Calculated properties

When the (130) surface of Co3Ga2Ge [Cmmm] (ending in half a plane of Ga2Ge over 3 Co) is calculated with r²SCAN, the mean in-plane tensile surface stress is 1.7 N/m.